Simulation summary

Compound & Symmetry & System & Theory & Remark & Result \\
\hline
interstitially incorporated Ru in amorphous Y2Si2O7 & - & charge state q = +3, electron chemical potential at midgap, average over the cells' most stable sites & r²SCAN+rVV10 on r²SCAN geometries & not checked against measurements; a learned potential made the glass & insertion energy relative to bulk Ru 4.06 eV; solution energy relative to a free Ru atom -2.62 eV \\
methyl-terminated OSG (SiCOH) with Me/Si ≈ 0.33 (Si30C10O55H30 cell) & - & one CO2 molecule, lowest-energy site in one cell, centered 3 Å from the nearest atom of the pristine glass, shortest contact O–H 2.72 Å & rev-vdW-DF2 on r²SCAN+rVV10 geometries & not checked against measurements; the glass is a bond-switching model & E(host + dissolved gas) − E(host) − E(free gas) -0.36 eV \\
interstitial La atom in phosphosilicate glass with P/Si ratio 1/8 & - & charge state q = +2, electron chemical potential at midgap, average over the cells' most stable sites & HSE06 on r²SCAN geometries & not checked against measurements; the glass is a bond-switching model & solution energy relative to a free La atom -5.21 eV \\
Ti5Si3 & P63/mcm & Cu on Ti's site, the lowest of the inequivalent sites & RPBE on r²SCAN geometries & not checked against measurements & defect formation energy of dissolved Cu, chemical potentials fixed by bulk Cu and bulk Ti 1.61 eV \\
Ti2AlC & P63/mmc, No. 194 & Si-for-C substitution (Si_C) & optB86b-vdW on r²SCAN geometries & not checked against measurements & dissolution energy of Si with bulk Si and diamond as reference states 3.54 eV \\
Ru & P63/mmc, No. 194 & N–vacancy complex, N adjacent to 3 Ru, relative to the vacancy-free host and N2 gas & r2SCAN & not checked against measurements & heat of solution without zero-point correction 3.40 eV; E_sol (with ZPE) 3.41 eV \\
threefold-coordinated (sp²) amorphous BN & - & one HCl molecule, lowest-energy site in one cell, centered 3.25 Å from the nearest atom of the pristine glass, shortest contact H–N 2.16 Å & PBE0-D3(BJ) on r²SCAN+rVV10 geometries & not checked against measurements; the glass is a bond-switching model; for the intact gas, which may also react with the glass & E(host + dissolved gas) − E(host) − E(free gas) -0.59 eV \\
HfN & Fm-3m, No. 225 & Al-for-N substitution (Al_N), element-rich limits at μ_i = μ_i(pure element) or where a vacancy formation energy reaches zero, other compounds neglected & PBEsol on r²SCAN geometries & not checked against measurements & solution energy of Al under Hf-rich conditions, relative to bulk Al 5.17 eV; solution energy of Al under N-rich conditions, relative to bulk Al 7.06 eV \\
interstitially incorporated Al in amorphous Si4O5N2 & - & charge state q = +3, electron chemical potential at midgap, average over the cells' most stable sites & PBEsol on r²SCAN geometries & not checked against measurements; a learned potential made the glass & insertion energy relative to bulk Al 4.18 eV; solution energy relative to a free Al atom 0.37 eV \\
a-Si4O5N2 & - & one HF molecule, lowest-energy site in one cell, centered 2.6 Å from the nearest atom of the pristine glass, shortest contact H–N 1.62 Å & r²SCAN+rVV10 & not checked against measurements; a learned potential made the glass; for the intact gas, which may also react with the glass & E(host + dissolved gas) − E(host) − E(free gas) -0.60 eV; zero-point energy correction to the solution energy 0.07 eV \\
interstitially incorporated Cu in amorphous Sc2O3 & - & charge state q = +2, electron chemical potential at midgap, average over the cells' most stable sites & HSE06 on r²SCAN geometries & not checked against measurements; a learned potential made the glass & solution energy relative to a free Cu atom -1.91 eV \\
interstitially incorporated V in amorphous SiO2 & - & charge state q = +2, electron chemical potential at midgap, average over the cells' most stable sites & r²SCAN+rVV10 on r²SCAN geometries & not checked against measurements; a learned potential made the glass & insertion energy relative to bulk V 1.88 eV; solution energy relative to a free V atom -3.04 eV \\
Ni3Al & Pm-3m & C trapped at a vacancy of Al, C next to 6 Ni, including the vacancy's formation, C taken from CH4 with release of H2, removed Al referred to the pure element & PBEsol on rescaled r²SCAN geometries & not checked against measurements; run without spin, though r2SCAN would give the crystal moments & heat of solution without zero-point correction 4.56 eV; solution energy including r2SCAN zero-point energy 4.03 eV \\
interstitial Co atom in fluorinated silicate glass (SiOF) containing 7% F & - & charge state q = +1, electron chemical potential at midgap, average over the cells' most stable sites & r2SCAN & not checked against measurements; the glass is a bond-switching model & insertion energy relative to bulk Co 2.61 eV; solution energy relative to a free Co atom -2.02 eV \\
densified amorphous SiO2 & - & one Cl2 molecule, at one cell's lowest site, centred 2.48 Å from the nearest atom of the undisturbed glass, closest contact Cl to O 2.61 Å & rev-vdW-DF2 on r²SCAN+rVV10 geometries & not checked against measurements; the glass is a bond-switching model; for the intact gas, which may also react with the glass & E(host + dissolved gas) − E(host) − E(free gas) 0.42 eV \\
interstitial Al in a bond-switching model of normal-density amorphous SiO2 & - & charge state q = +1, electron chemical potential at midgap, average over the cells' most stable sites & PBEsol on r²SCAN geometries & not checked against measurements; the glass is a bond-switching model & insertion energy relative to bulk Al 1.11 eV; solution energy relative to a free Al atom -2.70 eV \\
CoSi2 & Fm-3m, No. 225 & Ru-for-Co substitution (Ru_Co), element-rich limits at μ_i = μ_i(pure element) or where a vacancy formation energy reaches zero, other compounds neglected & RPBE on r²SCAN geometries & not checked against measurements & solution energy of Ru under Co-rich conditions, relative to bulk Ru 0.75 eV; solution energy of Ru under Si-rich conditions, relative to bulk Ru -0.49 eV \\
TiAl3 & I4/mmm, No. 139 & Mg-for-Al substitution (Mg_Al), lowest-energy inequivalent site, rich limits bounded by the elemental phases or spontaneous vacancy formation, competing compounds not considered & r2SCAN & not checked against measurements & solution energy of Mg under Ti-rich conditions, relative to bulk Mg 0.48 eV; solution energy of Mg under Al-rich conditions, relative to bulk Mg 1.06 eV \\
phosphosilicate glass (PSG) with P:Si = 1:8 (Si32P4O74 model) & - & one N2 molecule, lowest-energy site in one cell, centered 2.99 Å from the nearest atom of the pristine glass, shortest contact N–O 2.92 Å & PBE0-D3(BJ) on r²SCAN+rVV10 geometries & not checked against measurements; the glass is a bond-switching model & E(host + dissolved gas) − E(host) − E(free gas) -0.19 eV \\
a-HfSiO4 & - & one Ar atom, lowest-energy site in one cell, centered 2.63 Å from the nearest atom of the pristine glass, shortest contact Ar–O 2.77 Å & r²SCAN on r²SCAN+rVV10 geometries & not checked against measurements; a learned potential made the glass & E(host + dissolved gas) − E(host) − E(free gas) 0.29 eV \\
hydrogenated amorphous carbon (a-C:H) with 36% H (modelled as C96H54) & - & one CO2 molecule, at one cell's lowest site, centred 2.8 Å from the nearest atom of the undisturbed glass, closest contact O to H 2.45 Å & rev-vdW-DF2 on r²SCAN+rVV10 geometries & not checked against measurements; the glass is a bond-switching model; for the intact gas, which may also react with the glass & E(host + dissolved gas) − E(host) − E(free gas) -0.45 eV \\
interstitially incorporated Mo in amorphous Al2O3 & - & charge state q = +1, electron chemical potential at midgap, average over the cells' most stable sites & r²SCAN+rVV10 on r²SCAN geometries & not checked against measurements; a learned potential made the glass; the glass settled further in some cells & insertion energy relative to bulk Mo 3.58 eV; solution energy relative to a free Mo atom -2.41 eV \\
Ti2CN & I41/amd, No. 141 & Al interstitial defect (Al_i), ordered phase of the alloy & r2SCAN & not checked against measurements & E_sol(Al) vs. bulk Al 7.52 eV \\
non-crystalline SiO2 with 1 mol of OH per 6 mol of Si (simulation cell Si36O75H6) & - & one CO molecule, lowest-energy site in one cell, centered 3.06 Å from the nearest atom of the pristine glass, shortest contact C–H 2.16 Å & r²SCAN on r²SCAN+rVV10 geometries & not checked against measurements; the glass is a bond-switching model & E(host + dissolved gas) − E(host) − E(free gas) -0.09 eV \\
MoSi2 & I4/mmm, No. 139 & Ru-for-Mo substitution (Ru_Mo) & r2SCAN & not checked against measurements; may not be converged with the cell's size & defect formation energy of dissolved Ru, chemical potentials fixed by bulk Ru and bulk Mo 0.54 eV \\
interstitial Cu impurity in hydrogenated silicon carbonitride dielectric (amorphous SiCN:H, [H] = 21 at.%) & - & charge state q = -1, electron chemical potential at midgap, average over the cells' most stable sites & r2SCAN & not checked against measurements; the glass is a bond-switching model; the guest binds to a flaw of the glass in some cells; the glass settled further in some cells & insertion energy relative to bulk Cu 0.84 eV; solution energy relative to a free Cu atom -3.06 eV \\
HfB2 & P6/mmm, No. 191 & Ru interstitial defect (Ru_i) & optB86b-vdW on r²SCAN geometries & not checked against measurements; may not be converged with the cell's size; it pushes an atom of B off its site & E_sol(Ru) vs. bulk Ru 9.48 eV \\
Al3Sc & Pm-3m & interstitial O, most stable site, O next to 3 Al and 1 Sc, O taken from O2 gas & r2SCAN & not checked against measurements & heat of solution without zero-point correction -3.07 eV; E_sol (with ZPE) -3.03 eV \\
low-k organosilicate glass (SiCOH) with a 1:1 CH3:Si ratio (Si22C22O33H66 supercell) & - & one HCl molecule, lowest-energy site in one cell, centered 2.69 Å from the nearest atom of the pristine glass, shortest contact H–O 1.84 Å & r²SCAN+rVV10 & not checked against measurements; the glass is a bond-switching model & E(host + dissolved gas) − E(host) − E(free gas) -0.48 eV; zero-point energy correction to the solution energy 0.05 eV \\
NiAl & Pm-3m, No. 221 & Ar bound to the Al vacancy, Ar coordinated by 8 Ni and 6 Al, vacancy formation energy included, Ar referenced to Ar gas and removed Al to elemental Al & PBEsol on rescaled r²SCAN geometries & not checked against measurements & heat of solution without zero-point correction 7.88 eV; solution energy including r2SCAN zero-point energy 7.91 eV \\
interstitially incorporated Al in amorphous NbN & - & seeded in the largest open-volume sites and relaxed, site-averaged & RPBE on r²SCAN geometries & not checked against measurements; a learned potential made the glass; the glass settled further at some sites & insertion energy relative to bulk Al 0.11 eV \\
MoC & P-6m2, No. 187 & Cu-for-C substitution (Cu_C), element-rich limits at μ_i = μ_i(pure element) or where a vacancy formation energy reaches zero, other compounds neglected & optB86b-vdW on r²SCAN geometries & not checked against measurements & solution energy of Cu under Mo-rich conditions, relative to bulk Cu 5.01 eV; solution energy of Cu under C-rich conditions, relative to bulk Cu 5.46 eV \\